First-principles data

Q: What does r2SCAN meta-GGA give for K substituting for Sr in SrSi2 (space group R-3m) (1 in 8) (remark: doubtful: it includes the strain energy of another functional's geometry)?
A: The substitutional energy is 1.37 eV.